Formula	Space group	System	Functional	Remark	Formation energy [eV per atom]
B2 Fe1 Ni1	I4̄m2	-	MACE-MPA-0 (machine-learned potential)	-	-0.29
Ti3Nb3Al2C4	P3m1	-	PET-MAD-S 1.6 (machine-learned potential)	-	-0.83
Pd3Au3Sn2	Pmm2	-	LDA	doubtful: it includes the strain energy of another functional's geometry	-0.28
Cu1 O2 Zn1	P4/nmm	-	PBE	doubtful: it includes the strain energy of another functional's geometry	-0.70
As1 Ga6 P5	P3m1	-	PET-MAD-S 1.6 (machine-learned potential)	-	-0.50
Ge1 Sc2 Se2 Te2	C2	C2 order	AM05	doubtful: it includes the strain energy of another functional's geometry	-1.00
LuGaAl2O6	R3	-	revPBE	-	-2.57
Ti3Zr2N5	R-3m	-	LDA	-	-2.14